First-principles data

Q: What does GGA-PBEsol give for Rb3Cu5Se5 in C2221?
A: The ρ_calc is 4.20 g/cm3, the formation energy ΔE_cp relative to the most competing phases is 85 meV/atom and the DOS(E_F) is 0.28 per eV per atom.

Q: What does GGA-PBEsol give for BiAsSe2 in R-3m?
A: The net spin moment is 0.0 Bohr magnetons per atom.

Q: What does B3LYP give for Li5Al3B2Te10 in I-42d?
A: The clamped-ion dielectric permittivity ε(∞) is 5.85.

Q: What does Boltzmann equation in r²SCAN+rVV10, with Mo's mass set to 183.8 give for In2MoN4 in Fd-3m (temperature: 300, grain: 20, mass of: Mo, mass: 183.8)?
A: The average lattice thermal conductivity at 300 K (BTE, r2SCAN) with the atomic mass of one element changed is 17.52 W/(m·K), the phonon thermal conductivity κ_ph in the highest-κ direction at 300 K, from the Boltzmann equation with r2SCAN and a modified mass for one element is 17.52 W/(m·K), the lattice thermal conductivity along the least conductive direction at 300 K (BTE, r2SCAN, one element's atomic mass modified) is 17.52 W/(m·K), the r2SCAN-BTE phonon thermal conductivity anisotropy factor (highest/lowest direction) at 300 K after changing the atomic mass of one element is 1.00, the orientationally averaged lattice thermal conductivity κ_l at 300 K with monoisotopic elements and mass substitution on one species (Peierls–Boltzmann equation, r2SCAN) is 18.15 W/(m·K) and the mean relative phonon linewidth at 300 K (BTE, r2SCAN, one element's mass changed) is 1.56 %.

Q: What does r²SCAN give for Ga5N4 in Pm?
A: The net spin moment is 0.0 Bohr magnetons per atom.

Q: What does r²SCAN give for CuBe2AlSe4 in I-4?
A: The modulus of rigidity (G) is 43 GPa and the Young's modulus E is 108 GPa.

Q: What does r²SCAN give for Tc5Si3 in P4/mmm?
A: The modulus of rigidity (G) is 95 GPa and the Young's modulus E is 255 GPa.

Task: estimate the r²SCAN+rVV10 result for Er5Si3 in P63/mcm.
Answer: K_0 83 GPa